Calculated properties

Task: estimate the rev-vdW-DF2 result for the reaction Ru(C2H5)Cl3* → RuCl3* + C2H5* on Al/Ru-terminated RuAl(110) (remark: further bonds break past the saddle).
Answer: transition-state Ru–C bond length for the bond being broken 3.02 Å, transition-state imaginary-mode wavenumber with immobile slab atoms, sign dropped 183 1/cm, Bader charge on the adsorbate in the transition state (net) -1.49 e and ZPE correction to E_a,fwd -0.11 eV

Q: What does rev-vdW-DF2 give for the reaction Ru(Me-amd)2(CO)2* → Ru(Me-amd)2(CO)* + CO* on Ru(0001) (Me-amd: N,N'-dimethylacetamidinate) (remark: the barrier may be far too high, as the path may not begin at the reactant's lowest pose)?
A: The transition-state Ru–C bond length for the bond being broken is 2.19 Å, the transition-state imaginary-mode wavenumber with immobile slab atoms, sign dropped is 41 1/cm and the ZPE correction to E_a,fwd is -0.04 eV.